Simulation summary

Q: What does r2SCAN+D3(BJ) give for P substituting for Se (site 4 of 7) in NbW3Se7Te (space group P3m1) (1 in 21)?
A: The ΔE_sub is 1.54 eV.